Calculated properties

We ran PBE0-D3(BJ)//ωB97X-D3(BJ) on the gas-phase dissociative ionization e⁻ + MoCpBr2 → MoCpBr⁺ + Br + 2 e⁻ (remark: not checked against measurements) and found that its thermodynamic threshold (T = 0 K) is 9.85 eV.